ωB97M-V/SMD//B3LYP-D4 run on aqueous silicon–hydrogen bond oxidation in the SiH₂(GeH₃)–H cluster model of SiGe with ClO⁻ as the oxidizing agent, microsolvated by 3 additional H2O, c(etchant) = 1 mol/L, oxidation in multiple steps (remark: this method missed its lab check; the change with temperature is unreliable; only the oxidant's O transfer was searched, and its Cl transfer may be much faster) finished: maximum Gibbs energy rise from the reactants or any minimum to a later transition state at 80 °C = 101.7 kJ mol⁻¹, log10 k (Eyring, per bond, k in s⁻¹, 80 °C, 1 M etchant) = -2.2
ωB97M-V/SMD//B3LYP-D4 run on aqueous Y-O scission with H₂O₂ as the etching species (no O-O cleavage, Y(OH)₂(H₂O)-OY(OH)₂(H₂O) cluster for Y₂O₃), 3 additional explicit waters, etchant concentration 1 mol/L, via initial coordination of the entering group to the metal (remark: this method missed its lab check; the change with temperature is unreliable; the metal has fewer neighbors than in many solids, so may react far more easily than its film; the metal may hold too few waters; ωB97M-V's barriers on metals are below measured ones; forms with a further bridge, which can be much lower, were left out) finished: ΔG‡ at 80 °C (maximum rise in G from the reactants or any prior on- or off-path minimum) = 50.7 kJ mol⁻¹, log10 k (Eyring, per bond, k in s⁻¹, 80 °C, 1 M etchant) = 5.4
ωB97M-V/SMD//B3LYP-D4 run on splitting of the Ti–N bond of TiF₃-NHTi(OH)₃ (a molecular model of the oxidised surface of titanium nitride) on reaction with H₃PO₄ in water, 3 additional explicit waters, etchant concentration 1 mol/L, via initial coordination of the entering group to the metal (remark: this method missed its lab check; the change with temperature is unreliable; rough, as its top isn't a saddle; the metal has fewer neighbors than in many solids, so may react far more easily than its film; the metal may hold too few waters; ωB97M-V's barriers on metals are below measured ones; forms with a further bridge, which can be much lower, were left out) finished: maximum Gibbs energy rise from the reactants or any minimum to a later transition state at 80 °C = 33.9 kJ mol⁻¹, log10 k (Eyring, per bond, k in s⁻¹, 80 °C, 1 M etchant) = 7.8, maximum Gibbs energy rise from the reactants or any minimum to a later transition state at 160 °C = 31.8 kJ mol⁻¹, log10 k (Eyring, per bond, k in s⁻¹, 160 °C, 1 M etchant) = 9.1
ωB97M-V/SMD//B3LYP-D4 run on aqueous cleavage of the Si-O bond of Si(OH)3-OSO2OH (a cluster model of SiO2 in sulfuric acid) by OH⁻ with N(CH3)4⁺, reactants plus 3 explicit H2O, preformed etchant complex conc. 1 M, associative mechanism (remark: this method missed its lab check; the change with temperature is unreliable; rough, as its top isn't a saddle) finished: maximum Gibbs energy rise from the reactants or any minimum to a later transition state at 80 °C = 45.3 kJ mol⁻¹, lg(k/s⁻¹) per bond from Eyring theory at 80 °C and c(preassociated etchant) = 1 mol/L = 6.2
ωB97M-V/SMD//B3LYP-D4 run on the aqueous cleavage of the Al-N bond of AlCl2(H2O)-NH2 (a cluster model of AlN) by HCl, 3 further explicit waters, etchant at 1 mol/L, its parts already together, a path on which the metal first binds the new group (remark: this method missed its lab check; the change with temperature is unreliable; the metal has fewer neighbors than in many solids, so may react far more easily than its film; the metal may hold too few waters; ωB97M-V's barriers on metals are below measured ones) finished: maximum Gibbs energy rise from the reactants or any minimum to a later transition state at 80 °C = 83.7 kJ mol⁻¹, lg(k/s⁻¹) per bond from Eyring theory at 80 °C and c(preassociated etchant) = 1 mol/L = 0.5
ωB97M-V/SMD//B3LYP-D4 run on Si–O bond cleavage in Si(OH)₂F-OSiH₃ (a cluster model of SiO₂) by F⁻ in aqueous solution, no additional explicit waters, 1 M etchant, associative pathway (remark: this method missed its lab check; the change with temperature is unreliable; with so few waters the barrier may be far off) finished: maximum Gibbs energy rise from the reactants or any minimum to a later transition state at 80 °C = 70.4 kJ mol⁻¹, log10 k (Eyring, per bond, k in s⁻¹, 80 °C, 1 M etchant) = 2.5
ωB97M-V/SMD//B3LYP-D4 run on the aqueous cleavage of the Si-Si bond of SiH(SiH3)2-SiH3 (a cluster model of silicon) by F⁻, 1 further explicit water, etchant at 1 mol/L, associative path (remark: this method missed its lab check; the change with temperature is unreliable; with so few waters the barrier may be far off) finished: maximum Gibbs energy rise from the reactants or any minimum to a later transition state at 80 °C = 78.6 kJ mol⁻¹, log10 k (Eyring, per bond, k in s⁻¹, 80 °C, 1 M etchant) = 1.2
ωB97M-V/SMD//B3LYP-D4 run on the aqueous oxidation of the Si-Si bond of Si(SiH3)3-SiH3 (a cluster model of silicon) by H2O2 with HCl, 3 further explicit waters, etchant at 1 mol/L, its parts already together, one-step oxidation (remark: this method missed its lab check; the change with temperature is unreliable) finished: maximum Gibbs energy rise from the reactants or any minimum to a later transition state at 80 °C = 138.3 kJ mol⁻¹, lg(k/s⁻¹) per bond from Eyring theory at 80 °C and c(preassociated etchant) = 1 mol/L = -7.6
ωB97M-V/SMD//B3LYP-D4 run on rupture of the Si-N bond of Si(NHSiH₃)(NH₂)₂-NHSiH₃ (cluster model of silicon nitride) in aqueous solution by the anion HO₂⁻ with its O-O bond kept, 1 M etchant, 3 more waters treated explicitly, associative channel (remark: this method missed its lab check; the change with temperature is unreliable; ωB97M-V's Si-N barriers are far below those from measured etch rates) finished: maximum Gibbs energy rise from the reactants or any minimum to a later transition state at 80 °C = 68.9 kJ mol⁻¹, log10 k (Eyring, per bond, k in s⁻¹, 80 °C, 1 M etchant) = 2.7
ωB97M-V/SMD//B3LYP-D4 run on aqueous HF/H₃PO₄ etching of the Si-O bond of Si(OH)₂F-OH, reactants plus 3 explicit H2O, preformed etchant complex conc. 1 M, associative mechanism (remark: this method missed its lab check; the change with temperature is unreliable) finished: maximum Gibbs energy rise from the reactants or any minimum to a later transition state at 80 °C = 55.8 kJ mol⁻¹, lg(k/s⁻¹) per bond from Eyring theory at 80 °C and c(preassociated etchant) = 1 mol/L = 4.6, maximum Gibbs energy rise from the reactants or any minimum to a later transition state at 160 °C = 73.2 kJ mol⁻¹, lg(k/s⁻¹) per bond from Eyring theory at 160 °C and c(preassociated etchant) = 1 mol/L = 4.1
ωB97M-V/SMD//B3LYP-D4 run on the aqueous cleavage of the Si-N bond of SiF3-NHSi(CH3)3 (a cluster model of SiCN) by H3PO4, 3 further explicit waters, etchant at 1 mol/L, associative path (remark: this method missed its lab check; the change with temperature is unreliable; rough, as its top isn't a saddle; ωB97M-V's Si-N barriers are far below those from measured etch rates) finished: maximum Gibbs energy rise from the reactants or any minimum to a later transition state at 80 °C = 62.8 kJ mol⁻¹, log10 k (Eyring, per bond, k in s⁻¹, 80 °C, 1 M etchant) = 3.6, maximum Gibbs energy rise from the reactants or any minimum to a later transition state at 160 °C = 61.8 kJ mol⁻¹, log10 k (Eyring, per bond, k in s⁻¹, 160 °C, 1 M etchant) = 5.5
ωB97M-V/SMD//B3LYP-D4 run on the aqueous cleavage of the Zr-N bond of ZrF3-NH2 (a cluster model of the oxidised surface of a nitride of Zr) by acid hydrolysis with H3O⁺, 3 further explicit waters, etchant at 1 mol/L, hydrolysis (remark: this method missed its lab check; the change with temperature is unreliable; the metal has fewer neighbors than in many solids, so may react far more easily than its film; the metal may hold too few waters; ωB97M-V's barriers on metals are below measured ones) finished: maximum Gibbs energy rise from the reactants or any minimum to a later transition state at 80 °C = 42.1 kJ mol⁻¹, log10 k (Eyring, per bond, k in s⁻¹, 80 °C, 1 M etchant) = 6.6, maximum Gibbs energy rise from the reactants or any minimum to a later transition state at 160 °C = 41.5 kJ mol⁻¹, log10 k (Eyring, per bond, k in s⁻¹, 160 °C, 1 M etchant) = 7.9
ωB97M-V/SMD//B3LYP-D4 run on the aqueous cleavage of the Si-H bond of Si(OH)-H on an edge of a ten-atom cage cut from silicon and capped with H, as on a (100) face (a cluster model of silicon) by acid hydrolysis with H3O⁺, 3 further explicit waters, etchant at 1 mol/L, direct path with no adduct (remark: this method missed its lab check; the change with temperature is unreliable; probably too high, as the hydronium must stay beside the bond) finished: maximum Gibbs energy rise from the reactants or any minimum to a later transition state at 80 °C = 127.9 kJ mol⁻¹, log10 k (Eyring, per bond, k in s⁻¹, 80 °C, 1 M etchant) = -6.0, maximum Gibbs energy rise from the reactants or any minimum to a later transition state at 160 °C = 142.7 kJ mol⁻¹, log10 k (Eyring, per bond, k in s⁻¹, 160 °C, 1 M etchant) = -4.3
ωB97M-V/SMD//B3LYP-D4 run on aqueous Sc-O scission with the HF/H₃O⁺ pair as the etchant (ScCl₂(H₂O)-OSc(OH)₂(H₂O) cluster for Sc₂O₃), 1 M pre-complexed etchant, +3 explicit H2O, new metal-ligand bond forms first (remark: this method missed its lab check; the change with temperature is unreliable; the metal has fewer neighbors than in many solids, so may react far more easily than its film; the metal may hold too few waters; ωB97M-V's barriers on metals are below measured ones; forms with a further bridge, which can be much lower, were left out) finished: maximum Gibbs energy rise from the reactants or any minimum to a later transition state at 80 °C = 44.3 kJ mol⁻¹, lg(k/s⁻¹) per bond from Eyring theory at 80 °C and c(preassociated etchant) = 1 mol/L = 6.3
ωB97M-V/SMD//B3LYP-D4 run on the aqueous cleavage of the Ge-O bond of Ge(OH)3-OSiH3 (a cluster model of SiGe's oxide) by acid hydrolysis with H3O⁺, no further explicit waters, etchant at 1 mol/L, associative path (remark: this method missed its lab check; the change with temperature is unreliable; with so few waters the barrier may be far off) finished: maximum Gibbs energy rise from the reactants or any minimum to a later transition state at 80 °C = 58.9 kJ mol⁻¹, log10 k (Eyring, per bond, k in s⁻¹, 80 °C, 1 M etchant) = 4.2, maximum Gibbs energy rise from the reactants or any minimum to a later transition state at 160 °C = 70.1 kJ mol⁻¹, log10 k (Eyring, per bond, k in s⁻¹, 160 °C, 1 M etchant) = 4.5
ωB97M-V/SMD//B3LYP-D4 run on the aqueous cleavage of the Ge-O bond of GeF3-OSi(OH)3 (a cluster model of a silicate of Ge) by F⁻, 3 further explicit waters, etchant at 1 mol/L, associative path (remark: this method missed its lab check; the change with temperature is unreliable) finished: maximum Gibbs energy rise from the reactants or any minimum to a later transition state at 80 °C = 37.9 kJ mol⁻¹, log10 k (Eyring, per bond, k in s⁻¹, 80 °C, 1 M etchant) = 7.3
ωB97M-V/SMD//B3LYP-D4 run on oxidation of the Si–H bond in the SiGe cluster model Si(GeH₃)(SiH₃)₂–H by H₂O₂ in aqueous solution, microsolvated by 3 additional H2O, c(etchant) = 1 mol/L, oxidation in multiple steps (remark: this method missed its lab check; the change with temperature is unreliable) finished: maximum Gibbs energy rise from the reactants or any minimum to a later transition state at 80 °C = 155.2 kJ mol⁻¹, log10 k (Eyring, per bond, k in s⁻¹, 80 °C, 1 M etchant) = -10.1
ωB97M-V/SMD//B3LYP-D4 run on hydrolysis of the Si-Si bond in Si(SiH₃)(OH)₂-SiH₃ (a cluster model of silicon) in aqueous solution, in neat water with 6 additional explicit waters, associative route (remark: this method missed its lab check; the change with temperature is unreliable) finished: maximum Gibbs energy rise from the reactants or any minimum to a later transition state at 80 °C = 93.7 kJ mol⁻¹, lg(k/s⁻¹) per bond from Eyring theory in pure H2O at 80 °C = -1.0, maximum Gibbs energy rise from the reactants or any minimum to a later transition state at 160 °C = 109.6 kJ mol⁻¹, lg(k/s⁻¹) per bond from Eyring theory in pure H2O at 160 °C = -0.3
ωB97M-V/SMD//B3LYP-D4 run on Si–Ge bond oxidation in SiF₃-Ge(GeH₃)₃ (SiGe model cluster) by aqueous HO₂⁻, microsolvated by 3 additional H2O, c(etchant) = 1 mol/L, oxidation in multiple steps (remark: this method missed its lab check; the change with temperature is unreliable; another path, with a much lower barrier, may be taken instead; ωB97M-V's barriers for Ge and SiGe are far above those from measured etch rates) finished: maximum Gibbs energy rise from the reactants or any minimum to a later transition state at 80 °C = 36.5 kJ mol⁻¹, log10 k (Eyring, per bond, k in s⁻¹, 80 °C, 1 M etchant) = 7.5
ωB97M-V/SMD//B3LYP-D4 run on Ti–O bond cleavage in Ti(OH)₃-OTi(OH)₃ (a cluster model of TiO₂) by F⁻ in aqueous solution, 6 additional explicit waters, etchant concentration 1 mol/L, via initial coordination of the entering group to the metal (remark: this method missed its lab check; the change with temperature is unreliable; the metal has fewer neighbors than in many solids, so may react far more easily than its film; the metal may hold too few waters; ωB97M-V's barriers on metals are below measured ones; forms with a further bridge, which can be much lower, were left out) finished: maximum Gibbs energy rise from the reactants or any minimum to a later transition state at 80 °C = 36.0 kJ mol⁻¹, log10 k (Eyring, per bond, k in s⁻¹, 80 °C, 1 M etchant) = 7.5
ωB97M-V/SMD//B3LYP-D4 run on HCl attack on an AlF₂(H₂O)-OAl(OH)₂(H₂O) cluster representing Al₂O₃ with Al–O bond rupture in aqueous medium, 1 M pre-complexed etchant, +3 explicit H2O, new metal-ligand bond forms first (remark: this method missed its lab check; the change with temperature is unreliable; the metal has fewer neighbors than in many solids, so may react far more easily than its film; the metal may hold too few waters; ωB97M-V's barriers on metals are below measured ones; forms with a further bridge, which can be much lower, were left out) finished: maximum Gibbs energy rise from the reactants or any minimum to a later transition state at 80 °C = 62.4 kJ mol⁻¹, lg(k/s⁻¹) per bond from Eyring theory at 80 °C and c(preassociated etchant) = 1 mol/L = 3.6
ωB97M-V/SMD//B3LYP-D4 run on OH⁻-induced splitting of WO₂(OH)-OWO₂OH (WO₃ model cluster) at its W–O bond under aqueous conditions, with 4 extra water molecules treated explicitly, 1 mol L⁻¹ etchant, via hydrolysis (remark: this method missed its lab check; the change with temperature is unreliable; the metal has fewer neighbors than in many solids, so may react far more easily than its film; the metal may hold too few waters; ωB97M-V's barriers on metals are below measured ones; forms with a further bridge, which can be much lower, were left out) finished: maximum Gibbs energy rise from the reactants or any minimum to a later transition state at 80 °C = 39.8 kJ mol⁻¹, log10 k (Eyring, per bond, k in s⁻¹, 80 °C, 1 M etchant) = 7.0
ωB97M-V/SMD//B3LYP-D4 run on the aqueous cleavage of the Zn-O bond of Zn(OH)(H2O)2-OZn(OH)(H2O)2 (a cluster model of an oxide of In, Ga, Zn or Sn, such as IGZO or ITO) by HF2⁻, 3 further explicit waters, etchant at 1 mol/L, a path on which the metal first binds the new group (remark: this method missed its lab check; the change with temperature is unreliable; the metal has fewer neighbors than in many solids, so may react far more easily than its film; the metal may hold too few waters; ωB97M-V's barriers on metals are below measured ones; forms with a further bridge, which can be much lower, were left out) finished: maximum Gibbs energy rise from the reactants or any minimum to a later transition state at 80 °C = 40.9 kJ mol⁻¹, log10 k (Eyring, per bond, k in s⁻¹, 80 °C, 1 M etchant) = 6.8
ωB97M-V/SMD//B3LYP-D4 run on the aqueous cleavage of the Si-O bond of Si(CF3)(OH)2-OSiH3 (a cluster model of a low-k film or a silane's monolayer) by HF2⁻, 3 further explicit waters, etchant at 1 mol/L, associative path (remark: this method missed its lab check; the change with temperature is unreliable) finished: maximum Gibbs energy rise from the reactants or any minimum to a later transition state at 80 °C = 31.8 kJ mol⁻¹, log10 k (Eyring, per bond, k in s⁻¹, 80 °C, 1 M etchant) = 8.2